Within r²SCAN, Sc2MgAu4Sn (R-3m) is found to have an interband ε2 at 0.5 eV of 77, an interband ε2 at 0.75 eV of 56, an interband ε2 at 1 eV of 44, an interband ε2 at 1.25 eV of 31, an interband ε2 at 1.5 eV of 26 and an interband ε2 at 2 eV of 17.

Nb2WS6 (C2/m) was studied in r2SCAN+rVV10, where its mass density equals 5.33 g/cm^3.